DFT results

melt-quenched amorphous InGaZnO$_{4}$ (quench rate 270 K/ps), O atom (bonded to 1 In and 2 Ga; 3.51 Å from the defect) at an O vacancy holding one H (charge -1; as H on metal; the missing O was bonded to 1 In, 1 Ga and 1 Zn; nearest metals Zn at 1.5 Å, Ga at 2.0 Å, In at 2.8 Å, In at 3.2 Å and Ga at 3.3 Å) by DFT (r2SCAN) (remark: such values missed their lab check; a learned potential made the glass; it may ionize in a larger cell; metals trap two of the electrons, and in HSE06 such forms are almost never as stable as charge +1) => ¹⁷O quadrupolar coupling constant C_Q 5.28 MHz, EFG asymmetry parameter η 0.30